Relaxed structures from a DFT study of interstitial He at the 1/2⟨111⟩ screw dislocation in Ta (Im-3m)

They can include metastable forms and reference structures, such as a clean host or a free molecule. Learned potentials proposed many of the starting structures, and made any amorphous part.

The defect in the dipole's cell (HeTa405), relaxed in PBEsol with the first 204 atoms held:
406
Lattice="20.1175 -20.9409 1.3583 20.1175 20.9409 -1.3583 0 0 8.5265" pbc="T T T"
Ta 20.804 17.443 -1.094
Ta 11.43 10.471 -0.601
Ta 15.443 8.143 -0.408
Ta 15.443 12.799 -0.393
Ta 19.456 10.471 -0.34
Ta 19.46 15.12 -0.248
Ta 19.476 1.164 -0.065
Ta 6.075 5.815 -0.018
Ta 19.476 19.778 -0.01
Ta 15.485 -1.178 0.117
Ta 10.098 3.543 0.249
Ta 4.705 -1.177 0.336
Ta 10.095 8.146 0.263
Ta 27.535 -3.488 0.415
Ta 27.534 -8.144 0.534
Ta 14.115 5.815 0.529
Ta 14.104 10.471 0.475
Ta 18.118 8.146 0.607
Ta 18.118 12.797 0.62
Ta 8.746 1.156 0.714
Ta 4.737 3.485 0.741
Ta 31.557 -5.825 0.795
Ta 18.129 3.491 0.756
Ta 18.13 17.451 0.797
Ta 14.124 1.143 0.868
Ta 18.154 -1.172 1.024
Ta 22.176 -3.49 1.143
Ta 8.749 5.826 1.104
Ta 3.366 -3.504 1.169
Ta 35.57 -3.484 1.158
Ta 7.351 -1.213 1.179
Ta 22.187 -12.796 1.279
Ta 22.187 -8.145 1.292
Ta 26.201 -10.47 1.424
Ta 26.191 -5.814 1.37
Ta 12.771 8.145 1.365
Ta 12.771 12.797 1.38
Ta 3.385 1.16 1.489
Ta 12.771 3.489 1.484
Ta 16.779 10.472 1.513
Ta 30.212 -8.145 1.636
Ta 10.096 -1.192 1.639
Ta 16.785 5.818 1.579
Ta 16.786 15.125 1.607
Ta 20.804 17.443 1.748
Ta 16.803 1.158 1.829
Ta 20.829 -19.777 1.908
Ta 34.231 -5.815 1.916
Ta 7.421 3.49 1.853
Ta 20.829 -1.164 1.964
Ta 16.823 -3.507 2.117
Ta 24.853 -3.483 2.147
Ta 12.84 -1.213 2.105
Ta 20.847 -5.822 2.173
Ta 11.442 5.825 2.249
Ta 11.43 10.471 2.241
Ta 24.862 -12.799 2.291
Ta 24.862 -8.143 2.306
Ta 2.035 -1.172 2.281
Ta 6.066 1.143 2.444
Ta 15.443 8.143 2.435
Ta 15.443 12.799 2.449
Ta 28.875 -10.47 2.5
Ta 28.865 -5.824 2.492
Ta 19.456 10.471 2.502
Ta 11.444 1.152 2.59
Ta 15.453 3.483 2.594
Ta 19.46 15.12 2.594
Ta 19.476 1.164 2.777
Ta 6.075 5.815 2.825
Ta 19.476 19.778 2.833
Ta 19.502 -3.498 3.03
Ta 15.485 -1.178 2.959
Ta 23.519 -15.124 3.134
Ta 10.098 3.543 3.091
Ta 10.095 8.146 3.105
Ta 23.526 -10.471 3.228
Ta 23.52 -5.817 3.162
Ta 4.705 -1.177 3.178
Ta 27.535 -3.488 3.257
Ta 14.104 10.471 3.317
Ta 27.534 -12.796 3.361
Ta 27.534 -8.144 3.376
Ta 14.115 5.815 3.371
Ta 18.118 8.146 3.449
Ta 18.118 12.796 3.462
Ta 31.557 -5.825 3.637
Ta 8.746 1.156 3.556
Ta 4.737 3.485 3.583
Ta 18.129 3.491 3.598
Ta 18.13 17.451 3.639
Ta 14.124 1.143 3.71
Ta 22.175 -17.45 3.944
Ta 18.154 -1.172 3.866
Ta 8.749 5.826 3.946
Ta 3.366 -3.504 4.011
Ta 22.176 -3.49 3.985
Ta 35.569 -3.484 4
Ta 7.351 -1.213 4.021
Ta 22.187 -12.796 4.121
Ta 22.187 -8.145 4.134
Ta 26.191 -5.814 4.212
Ta 12.771 8.145 4.207
Ta 12.771 12.797 4.222
Ta 26.201 -10.47 4.266
Ta 3.385 1.16 4.331
Ta 12.771 3.489 4.326
Ta 16.785 5.818 4.422
Ta 16.779 10.472 4.355
Ta 16.786 15.125 4.449
Ta 30.211 -8.145 4.478
Ta 10.096 -1.192 4.481
Ta 20.804 17.443 4.59
Ta 16.803 1.158 4.671
Ta 7.421 3.49 4.695
Ta 20.829 -19.777 4.751
Ta 34.231 -5.815 4.759
Ta 20.829 -1.164 4.806
Ta 12.84 -1.213 4.947
Ta 20.846 -5.822 5.015
Ta 16.823 -3.507 4.959
Ta 24.853 -3.483 4.989
Ta 24.862 -12.799 5.134
Ta 24.862 -8.143 5.149
Ta 2.035 -1.172 5.123
Ta 11.441 5.825 5.091
Ta 11.43 10.471 5.083
Ta 28.875 -10.47 5.342
Ta 28.864 -5.824 5.334
Ta 6.066 1.143 5.286
Ta 15.443 8.143 5.277
Ta 19.456 10.471 5.344
Ta 15.443 12.799 5.292
Ta 11.444 1.152 5.432
Ta 15.453 3.483 5.436
Ta 19.46 15.12 5.436
Ta 19.476 1.164 5.619
Ta 6.075 5.815 5.667
Ta 19.476 19.778 5.675
Ta 15.485 -1.178 5.801
Ta 19.502 -3.498 5.872
Ta 10.098 3.543 5.934
Ta 10.094 8.146 5.947
Ta 23.519 -15.124 5.976
Ta 23.52 -5.817 6.004
Ta 4.705 -1.177 6.02
Ta 23.526 -10.471 6.07
Ta 27.535 -3.488 6.099
Ta 27.534 -12.796 6.204
Ta 27.534 -8.144 6.218
Ta 14.115 5.815 6.213
Ta 14.104 10.471 6.159
Ta 18.118 8.146 6.291
Ta 18.118 12.796 6.304
Ta 8.746 1.156 6.398
Ta 4.736 3.485 6.425
Ta 18.129 3.491 6.441
Ta 31.557 -5.825 6.479
Ta 18.13 17.451 6.481
Ta 14.124 1.143 6.553
Ta 18.154 -1.172 6.708
Ta 22.175 -17.45 6.786
Ta 22.176 -3.49 6.827
Ta 35.569 -3.484 6.842
Ta 8.749 5.826 6.788
Ta 3.366 -3.504 6.854
Ta 7.351 -1.213 6.863
Ta 22.187 -12.796 6.963
Ta 22.187 -8.145 6.976
Ta 12.771 8.145 7.049
Ta 26.201 -10.47 7.108
Ta 26.191 -5.814 7.054
Ta 12.771 12.797 7.063
Ta 3.385 1.16 7.173
Ta 12.771 3.489 7.168
Ta 16.779 10.472 7.197
Ta 30.211 -8.145 7.32
Ta 10.096 -1.192 7.323
Ta 16.785 5.818 7.263
Ta 16.786 15.125 7.291
Ta 16.803 1.158 7.513
Ta 7.421 3.49 7.536
Ta 20.829 -19.777 7.593
Ta 34.231 -5.815 7.6
Ta 20.829 -1.164 7.649
Ta 16.823 -3.507 7.802
Ta 24.853 -3.483 7.831
Ta 12.839 -1.213 7.789
Ta 20.847 -5.822 7.858
Ta 11.442 5.825 7.933
Ta 24.862 -12.799 7.976
Ta 24.862 -8.143 7.991
Ta 2.035 -1.172 7.965
Ta 6.066 1.143 8.128
Ta 28.875 -10.47 8.185
Ta 28.865 -5.824 8.176
Ta 11.444 1.152 8.274
Ta 15.453 3.483 8.277
Ta 19.502 -3.498 8.715
Ta 23.519 -15.124 8.819
Ta 23.52 -5.817 8.846
Ta 23.526 -10.471 8.913
Ta 27.534 -12.796 9.046
Ta 22.175 -17.45 9.629
Ta 27.488 10.496 -0.528
Ta 23.471 8.151 -0.362
Ta 23.474 12.796 -0.357
Ta 19.457 5.822 -0.275
Ta 23.481 3.507 -0.22
Ta 34.267 3.512 -0.118
Ta 30.212 1.18 0.266
Ta 30.214 5.816 0.287
Ta 36.923 -1.161 0.411
Ta 11.453 -3.506 0.509
Ta 26.161 8.158 0.48
Ta 26.166 12.797 0.494
Ta 11.444 -8.145 0.595
Ta 26.167 3.523 0.636
Ta 22.132 10.474 0.594
Ta 32.957 1.209 0.727
Ta 22.134 5.825 0.66
Ta 22.137 15.116 0.681
Ta 7.402 -5.832 0.887
Ta 22.151 1.172 0.875
Ta 26.181 -1.141 1.03
Ta 32.915 5.825 1.017
Ta 18.171 -15.116 1.22
Ta 18.17 -5.826 1.238
Ta 31.56 -1.162 1.185
Ta 18.171 -10.47 1.305
Ta 14.141 -3.519 1.258
Ta 28.853 8.158 1.302
Ta 14.164 -12.788 1.419
Ta 14.141 -8.143 1.408
Ta 28.855 3.505 1.39
Ta 24.821 5.833 1.541
Ta 24.817 10.475 1.476
Ta 10.091 -10.456 1.626
Ta 10.096 -5.828 1.631
Ta 30.208 -3.546 1.65
Ta 35.604 1.174 1.567
Ta 20.796 8.149 1.566
Ta 20.794 12.795 1.58
Ta 24.822 15.112 1.559
Ta 20.803 3.498 1.711
Ta 24.82 1.179 1.78
Ta 6.049 -3.52 2.022
Ta 31.564 3.501 1.988
Ta 16.826 -17.44 2.092
Ta 20.847 -15.12 2.148
Ta 28.86 -1.156 2.149
Ta 31.576 8.165 2.074
Ta 20.85 -10.47 2.24
Ta 16.832 -12.791 2.26
Ta 16.831 -8.147 2.261
Ta 34.241 -1.145 2.298
Ta 27.507 10.478 2.305
Ta 12.801 -10.461 2.426
Ta 12.79 -5.832 2.378
Ta 27.517 5.839 2.358
Ta 38.272 1.172 2.461
Ta 23.478 8.151 2.475
Ta 23.477 12.795 2.486
Ta 27.465 1.212 2.632
Ta 23.483 3.507 2.623
Ta 19.458 5.822 2.567
Ta 8.747 -8.147 2.658
Ta 34.257 3.519 2.725
Ta 8.739 -3.506 2.762
Ta 32.886 -3.492 2.887
Ta 23.501 -1.158 2.911
Ta 19.504 -17.443 2.995
Ta 30.206 1.179 3.106
Ta 30.208 5.829 3.107
Ta 15.487 -15.113 3.188
Ta 19.512 -12.793 3.162
Ta 19.512 -8.147 3.173
Ta 15.484 -5.83 3.197
Ta 15.49 -10.466 3.264
Ta 36.921 -1.159 3.253
Ta 26.16 8.154 3.321
Ta 26.166 12.797 3.336
Ta 11.441 -8.142 3.438
Ta 11.453 -3.506 3.351
Ta 22.135 10.472 3.436
Ta 26.162 3.518 3.48
Ta 22.137 5.827 3.502
Ta 22.137 15.117 3.523
Ta 32.954 1.205 3.569
Ta 7.399 -5.832 3.73
Ta 22.151 1.172 3.717
Ta 26.18 -1.142 3.872
Ta 32.915 5.825 3.853
Ta 31.56 -1.166 4.028
Ta 18.171 -15.116 4.062
Ta 18.173 -10.469 4.147
Ta 18.169 -5.826 4.08
Ta 14.141 -3.519 4.101
Ta 28.84 8.172 4.11
Ta 14.138 -8.145 4.25
Ta 28.851 3.494 4.227
Ta 14.147 -12.785 4.256
Ta 24.817 10.479 4.317
Ta 35.602 1.177 4.409
Ta 24.824 5.829 4.383
Ta 20.794 8.149 4.409
Ta 20.794 12.795 4.421
Ta 24.823 15.112 4.401
Ta 10.089 -10.454 4.46
Ta 10.094 -5.825 4.473
Ta 30.209 -3.548 4.492
Ta 24.818 1.178 4.623
Ta 20.802 3.498 4.553
Ta 31.57 3.472 4.822
Ta 31.641 8.209 4.801
Ta 16.823 -17.437 4.935
Ta 6.048 -3.518 4.864
Ta 20.847 -15.12 4.99
Ta 28.86 -1.162 4.991
Ta 16.834 -12.791 5.099
Ta 20.851 -10.47 5.082
Ta 16.83 -8.148 5.104
Ta 34.242 -1.146 5.14
Ta 27.505 10.485 5.145
Ta 12.789 -5.833 5.222
Ta 27.515 5.839 5.198
Ta 12.807 -10.445 5.255
Ta 38.273 1.172 5.303
Ta 23.473 8.151 5.318
Ta 23.474 12.797 5.328
Ta 19.458 5.822 5.409
Ta 8.742 -8.138 5.499
Ta 27.464 1.205 5.471
Ta 23.48 3.505 5.466
Ta 8.739 -3.505 5.604
Ta 34.264 3.515 5.567
Ta 32.887 -3.494 5.729
Ta 19.503 -17.442 5.837
Ta 23.501 -1.159 5.754
Ta 30.21 1.166 5.949
Ta 30.193 5.674 5.925
Ta 15.485 -15.11 6.03
Ta 19.511 -12.792 6.005
Ta 19.51 -8.148 6.015
Ta 15.483 -5.831 6.039
Ta 15.491 -10.468 6.108
Ta 36.923 -1.16 6.095
Ta 11.452 -3.506 6.194
Ta 26.136 8.161 6.167
Ta 26.165 12.799 6.174
Ta 11.439 -8.139 6.281
Ta 26.164 3.52 6.32
Ta 22.135 5.825 6.344
Ta 22.132 10.474 6.278
Ta 32.959 1.202 6.415
He 30.509 7.591 6.352
Ta 22.137 15.118 6.366
Ta 7.4 -5.829 6.571
Ta 22.151 1.171 6.559
Ta 26.18 -1.143 6.714
Ta 32.923 5.817 6.704
Ta 18.171 -15.116 6.905
Ta 18.169 -5.825 6.922
Ta 14.142 -3.519 6.942
Ta 31.562 -1.169 6.87
Ta 18.172 -10.468 6.99
Ta 28.721 8.211 7.029
Ta 14.148 -12.791 7.092
Ta 14.135 -8.149 7.097
Ta 28.854 3.478 7.077
Ta 24.819 5.83 7.227
Ta 24.806 10.481 7.16
Ta 24.823 15.113 7.243
Ta 10.084 -10.437 7.299
Ta 10.096 -5.824 7.316
Ta 30.207 -3.548 7.334
Ta 35.606 1.174 7.251
Ta 20.795 8.149 7.251
Ta 20.794 12.795 7.264
Ta 20.802 3.498 7.395
Ta 24.82 1.18 7.464
Ta 6.048 -3.518 7.706
Ta 31.576 3.49 7.677
Ta 16.827 -17.438 7.775
Ta 20.847 -15.119 7.833
Ta 28.86 -1.159 7.834
Ta 16.827 -12.79 7.94
Ta 20.851 -10.47 7.924
Ta 16.83 -8.148 7.945
Ta 31.64 8.192 7.871
Ta 34.243 -1.146 7.983
Ta 27.512 5.832 8.048
Ta 12.791 -10.462 8.113
Ta 12.789 -5.832 8.063
Ta 38.274 1.17 8.145
Ta 8.746 -8.139 8.343
Ta 27.468 1.209 8.315
Ta 8.739 -3.506 8.446
Ta 32.886 -3.493 8.572
Ta 23.502 -1.157 8.596
Ta 19.503 -17.443 8.679
Ta 19.512 -12.792 8.847
Ta 15.49 -15.116 8.87
Ta 15.486 -10.463 8.946
Ta 19.511 -8.148 8.858
Ta 15.483 -5.832 8.881

The defect in the dipole's cell (HeTa405), relaxed in PBEsol with the first 204 atoms held:
406
Lattice="20.1175 -20.9409 1.3583 20.1175 20.9409 -1.3583 0 0 8.5265" pbc="T T T"
Ta 27.516 10.471 -0.531
Ta 15.443 8.143 -0.408
Ta 23.479 8.151 -0.363
Ta 23.48 12.792 -0.355
Ta 19.458 5.823 -0.274
Ta 19.456 10.471 -0.34
Ta 19.476 1.164 -0.065
Ta 6.075 5.815 -0.018
Ta 15.485 -1.178 0.117
Ta 10.098 3.543 0.249
Ta 4.705 -1.177 0.336
Ta 10.095 8.146 0.263
Ta 11.452 -3.509 0.509
Ta 14.115 5.815 0.529
Ta 26.17 12.791 0.496
Ta 11.443 -8.153 0.598
Ta 18.118 8.146 0.607
Ta 22.138 10.472 0.596
Ta 8.746 1.156 0.714
Ta 4.737 3.485 0.741
Ta 22.137 5.828 0.661
Ta 18.129 3.491 0.756
Ta 7.401 -5.836 0.891
Ta 14.124 1.143 0.868
Ta 18.154 -1.172 1.024
Ta 8.749 5.826 1.104
Ta 18.168 -5.827 1.238
Ta 3.366 -3.504 1.169
Ta 7.351 -1.213 1.179
Ta 22.187 -12.796 1.279
Ta 18.167 -10.471 1.303
Ta 22.187 -8.145 1.292
Ta 14.141 -3.52 1.258
Ta 26.201 -10.47 1.424
Ta 14.135 -8.151 1.41
Ta 12.771 8.145 1.365
Ta 12.771 3.489 1.484
Ta 24.824 10.471 1.48
Ta 10.095 -5.832 1.634
Ta 10.096 -1.192 1.639
Ta 16.785 5.818 1.579
Ta 20.797 8.15 1.568
Ta 20.796 12.794 1.581
Ta 24.825 15.109 1.56
Ta 20.803 3.499 1.711
Ta 16.803 1.158 1.829
Ta 7.421 3.49 1.853
Ta 6.049 -3.521 2.023
Ta 20.829 -1.164 1.964
Ta 16.823 -3.507 2.117
Ta 12.84 -1.213 2.105
Ta 20.849 -10.471 2.239
Ta 20.847 -5.822 2.173
Ta 11.442 5.825 2.249
Ta 24.862 -12.799 2.291
Ta 16.826 -8.151 2.261
Ta 27.516 10.471 2.311
Ta 12.789 -5.837 2.379
Ta 6.066 1.143 2.444
Ta 15.443 8.143 2.435
Ta 23.479 8.151 2.48
Ta 19.456 10.471 2.502
Ta 23.48 12.792 2.488
Ta 11.444 1.152 2.59
Ta 15.453 3.483 2.594
Ta 19.458 5.823 2.568
Ta 8.746 -8.153 2.663
Ta 8.739 -3.509 2.764
Ta 19.476 1.164 2.777
Ta 6.075 5.815 2.825
Ta 19.502 -3.498 3.03
Ta 15.485 -1.178 2.959
Ta 23.519 -15.124 3.134
Ta 10.098 3.543 3.091
Ta 10.095 8.146 3.105
Ta 23.526 -10.471 3.228
Ta 19.508 -8.149 3.173
Ta 15.482 -5.833 3.197
Ta 4.705 -1.177 3.178
Ta 26.17 12.791 3.339
Ta 27.534 -12.796 3.361
Ta 11.443 -8.153 3.44
Ta 11.452 -3.509 3.352
Ta 14.115 5.815 3.371
Ta 18.118 8.146 3.449
Ta 22.138 10.472 3.438
Ta 22.137 5.828 3.503
Ta 8.746 1.156 3.556
Ta 4.737 3.485 3.583
Ta 18.129 3.491 3.598
Ta 7.401 -5.836 3.733
Ta 14.124 1.143 3.71
Ta 18.154 -1.172 3.866
Ta 8.749 5.826 3.946
Ta 3.366 -3.504 4.011
Ta 7.351 -1.213 4.021
Ta 22.187 -12.796 4.121
Ta 18.167 -10.471 4.145
Ta 22.187 -8.145 4.134
Ta 18.168 -5.827 4.08
Ta 14.141 -3.52 4.1
Ta 12.771 8.145 4.207
Ta 26.201 -10.47 4.266
Ta 14.135 -8.151 4.252
Ta 12.771 3.489 4.326
Ta 24.824 10.471 4.322
Ta 16.785 5.818 4.422
Ta 20.797 8.15 4.41
Ta 20.796 12.794 4.423
Ta 24.825 15.109 4.402
Ta 10.095 -5.832 4.476
Ta 10.096 -1.192 4.481
Ta 20.803 3.499 4.553
Ta 16.803 1.158 4.671
Ta 7.421 3.49 4.695
Ta 20.829 -1.164 4.806
Ta 6.049 -3.521 4.865
Ta 12.84 -1.213 4.947
Ta 20.846 -5.822 5.015
Ta 16.823 -3.507 4.959
Ta 24.862 -12.799 5.134
Ta 20.849 -10.471 5.081
Ta 16.826 -8.151 5.103
Ta 11.441 5.825 5.091
Ta 12.789 -5.837 5.221
Ta 27.516 10.471 5.153
Ta 6.066 1.143 5.286
Ta 15.443 8.143 5.277
Ta 23.479 8.151 5.322
Ta 19.456 10.471 5.344
Ta 23.48 12.792 5.33
Ta 11.444 1.152 5.432
Ta 15.453 3.483 5.436
Ta 19.458 5.823 5.41
Ta 8.746 -8.153 5.505
Ta 8.739 -3.509 5.606
Ta 19.476 1.164 5.619
Ta 6.075 5.815 5.667
Ta 15.485 -1.178 5.801
Ta 19.502 -3.498 5.872
Ta 10.098 3.543 5.934
Ta 10.094 8.146 5.947
Ta 23.519 -15.124 5.976
Ta 19.508 -8.149 6.015
Ta 15.482 -5.833 6.039
Ta 4.705 -1.177 6.02
Ta 23.526 -10.471 6.07
Ta 27.534 -12.796 6.204
Ta 11.452 -3.509 6.194
Ta 14.115 5.815 6.213
Ta 26.17 12.791 6.181
Ta 11.443 -8.153 6.282
Ta 22.137 5.828 6.345
Ta 18.118 8.146 6.291
Ta 22.138 10.472 6.28
Ta 8.746 1.156 6.398
Ta 4.736 3.485 6.425
Ta 18.129 3.491 6.441
Ta 7.401 -5.836 6.575
Ta 14.124 1.143 6.553
Ta 18.154 -1.172 6.708
Ta 8.749 5.826 6.788
Ta 18.168 -5.827 6.922
Ta 3.366 -3.504 6.854
Ta 14.141 -3.52 6.942
Ta 7.351 -1.213 6.863
Ta 22.187 -12.796 6.963
Ta 18.167 -10.471 6.987
Ta 22.187 -8.145 6.976
Ta 12.771 8.145 7.049
Ta 26.201 -10.47 7.108
Ta 14.135 -8.151 7.094
Ta 12.771 3.489 7.168
Ta 24.824 10.471 7.163
Ta 24.825 15.109 7.244
Ta 10.095 -5.832 7.318
Ta 10.096 -1.192 7.323
Ta 16.785 5.818 7.263
Ta 20.797 8.15 7.252
Ta 20.796 12.794 7.264
Ta 20.803 3.499 7.395
Ta 16.803 1.158 7.513
Ta 7.421 3.49 7.536
Ta 20.829 -1.164 7.649
Ta 6.049 -3.521 7.707
Ta 16.823 -3.507 7.802
Ta 12.839 -1.213 7.789
Ta 20.849 -10.471 7.924
Ta 16.826 -8.151 7.946
Ta 20.847 -5.822 7.858
Ta 11.442 5.825 7.933
Ta 24.862 -12.799 7.976
Ta 12.789 -5.837 8.063
Ta 6.066 1.143 8.128
Ta 8.746 -8.153 8.347
Ta 11.444 1.152 8.274
Ta 15.453 3.483 8.277
Ta 8.739 -3.509 8.448
Ta 19.502 -3.498 8.715
Ta 23.519 -15.124 8.819
Ta 23.526 -10.471 8.913
Ta 19.508 -8.149 8.858
Ta 15.482 -5.833 8.882
Ta 27.534 -12.796 9.046
Ta 20.808 17.44 -1.097
Ta 11.43 10.468 -0.601
Ta 15.444 12.795 -0.394
Ta 23.481 3.508 -0.219
Ta 19.464 15.116 -0.249
Ta 34.268 3.542 -0.123
Ta 19.482 19.776 -0.012
Ta 30.182 1.203 0.309
Ta 30.211 5.836 0.267
Ta 27.525 -3.494 0.424
Ta 36.944 -1.169 0.403
Ta 27.532 -8.149 0.537
Ta 26.169 8.153 0.489
Ta 14.105 10.469 0.475
Ta 26.162 3.522 0.64
Ta 18.118 12.796 0.62
Ta 22.14 15.114 0.682
Ta 31.557 -5.833 0.796
Ta 18.133 17.446 0.795
Ta 22.151 1.173 0.874
Ta 32.942 1.315 0.851
Ta 26.178 -1.142 1.028
Ta 32.906 5.853 1.01
Ta 22.175 -3.49 1.143
Ta 18.171 -15.112 1.216
Ta 35.575 -3.494 1.155
Ta 31.513 -1.19 1.189
Ta 28.862 8.155 1.302
Ta 14.136 -12.781 1.403
Ta 26.186 -5.817 1.372
Ta 28.842 3.52 1.397
Ta 12.772 12.794 1.38
Ta 3.386 1.16 1.488
Ta 24.821 5.835 1.543
Ta 16.78 10.47 1.512
Ta 10.093 -10.468 1.629
Ta 30.211 -8.152 1.638
Ta 35.613 1.185 1.554
Ta 16.786 15.124 1.603
Ta 30.198 -3.559 1.667
Ta 20.805 17.443 1.746
Ta 24.818 1.181 1.781
Ta 20.832 -19.776 1.906
Ta 34.23 -5.823 1.913
Ta 31.551 3.542 2
Ta 16.827 -17.432 2.084
Ta 20.847 -15.119 2.147
Ta 24.848 -3.484 2.149
Ta 31.559 8.16 2.079
Ta 28.853 -1.158 2.178
Ta 11.431 10.468 2.241
Ta 16.826 -12.788 2.253
Ta 24.861 -8.144 2.308
Ta 2.036 -1.171 2.28
Ta 34.228 -1.146 2.276
Ta 12.789 -10.466 2.43
Ta 27.511 5.841 2.363
Ta 15.445 12.796 2.449
Ta 28.875 -10.472 2.501
Ta 28.861 -5.834 2.498
Ta 38.271 1.174 2.457
Ta 27.463 1.218 2.629
Ta 23.481 3.508 2.624
Ta 19.461 15.119 2.592
Ta 34.26 3.543 2.714
Ta 19.477 19.779 2.829
Ta 32.886 -3.502 2.878
Ta 23.501 -1.157 2.911
Ta 19.504 -17.442 2.991
Ta 30.198 1.205 3.134
Ta 30.208 5.839 3.115
Ta 15.487 -15.097 3.181
Ta 19.511 -12.792 3.16
Ta 23.518 -5.819 3.163
Ta 36.918 -1.161 3.243
Ta 15.482 -10.468 3.261
Ta 27.527 -3.497 3.264
Ta 26.169 8.152 3.331
Ta 14.106 10.469 3.316
Ta 27.533 -8.147 3.379
Ta 26.163 3.522 3.484
Ta 18.118 12.797 3.461
Ta 22.14 15.114 3.523
Ta 31.554 -5.832 3.639
Ta 32.959 1.237 3.575
Ta 18.135 17.452 3.635
Ta 22.151 1.173 3.717
Ta 22.177 -17.45 3.943
Ta 26.178 -1.142 3.871
Ta 32.907 5.856 3.853
Ta 22.175 -3.49 3.985
Ta 35.571 -3.481 3.994
Ta 31.543 -1.175 3.969
Ta 18.173 -15.111 4.059
Ta 28.862 8.156 4.145
Ta 14.137 -12.781 4.245
Ta 26.187 -5.818 4.215
Ta 28.848 3.516 4.238
Ta 12.773 12.791 4.221
Ta 3.387 1.16 4.33
Ta 35.612 1.185 4.401
Ta 24.822 5.834 4.386
Ta 16.78 10.471 4.354
Ta 16.79 15.123 4.447
Ta 10.093 -10.468 4.471
Ta 30.211 -8.152 4.479
Ta 30.203 -3.548 4.507
Ta 24.819 1.181 4.622
Ta 20.81 17.441 4.587
Ta 20.832 -19.778 4.747
Ta 34.231 -5.817 4.758
Ta 31.569 3.531 4.827
Ta 16.831 -17.429 4.927
Ta 31.559 8.162 4.923
Ta 20.849 -15.118 4.988
Ta 24.848 -3.485 4.992
Ta 28.852 -1.162 5.013
Ta 16.828 -12.787 5.096
Ta 2.036 -1.171 5.121
Ta 34.24 -1.143 5.121
Ta 11.431 10.468 5.083
Ta 24.86 -8.144 5.15
Ta 27.515 5.841 5.206
Ta 12.789 -10.466 5.272
Ta 28.875 -10.473 5.343
Ta 28.861 -5.833 5.337
Ta 38.279 1.176 5.298
Ta 15.444 12.796 5.29
Ta 19.464 15.119 5.435
Ta 27.463 1.216 5.469
Ta 23.481 3.508 5.466
Ta 34.278 3.554 5.551
Ta 32.893 -3.512 5.718
Ta 19.484 19.777 5.669
Ta 19.505 -17.441 5.832
Ta 23.501 -1.157 5.753
Ta 15.489 -15.096 6.018
Ta 19.512 -12.791 6.003
Ta 23.517 -5.819 6.005
Ta 30.193 1.193 5.978
Ta 30.209 5.839 5.956
Ta 15.482 -10.468 6.104
Ta 27.518 -3.497 6.103
Ta 36.93 -1.159 6.081
Ta 27.533 -8.148 6.22
Ta 26.169 8.153 6.174
Ta 14.106 10.468 6.159
Ta 32.958 1.293 6.303
Ta 26.165 3.523 6.324
Ta 18.119 12.794 6.303
Ta 22.14 15.114 6.365
Ta 31.558 -5.838 6.479
Ta 18.145 17.444 6.477
Ta 22.151 1.173 6.559
Ta 31.454 -1.267 6.731
Ta 26.177 -1.144 6.716
Ta 32.905 5.848 6.696
Ta 22.177 -17.45 6.785
Ta 22.175 -3.49 6.827
Ta 35.592 -3.5 6.833
Ta 18.173 -15.11 6.9
Ta 28.863 8.155 6.987
Ta 14.136 -12.782 7.088
Ta 26.184 -5.82 7.055
Ta 28.852 3.514 7.081
Ta 12.772 12.79 7.063
Ta 3.388 1.16 7.172
Ta 35.618 1.184 7.238
Ta 24.821 5.835 7.227
Ta 16.78 10.469 7.196
Ta 10.093 -10.468 7.313
Ta 30.212 -8.153 7.322
Ta 30.18 -3.58 7.343
Ta 16.79 15.12 7.291
Ta 24.819 1.18 7.465
Ta 20.834 -19.776 7.59
Ta 34.23 -5.82 7.602
Ta 31.565 3.514 7.665
Ta 16.835 -17.431 7.771
Ta 20.848 -15.118 7.831
Ta 24.846 -3.487 7.834
He 32.745 -0.013 7.78
Ta 31.56 8.161 7.764
Ta 16.828 -12.787 7.938
Ta 28.854 -1.158 7.86
Ta 24.861 -8.144 7.992
Ta 2.037 -1.171 7.964
Ta 34.354 -1.233 7.978
Ta 27.515 5.839 8.047
Ta 12.789 -10.466 8.114
Ta 38.275 1.175 8.14
Ta 28.875 -10.473 8.185
Ta 28.858 -5.839 8.183
Ta 27.458 1.215 8.312
Ta 32.88 -3.498 8.568
Ta 23.5 -1.157 8.595
Ta 19.506 -17.44 8.676
Ta 19.511 -12.791 8.844
Ta 23.517 -5.819 8.848
Ta 15.483 -15.102 8.866
Ta 15.482 -10.469 8.945
Ta 22.177 -17.45 9.628
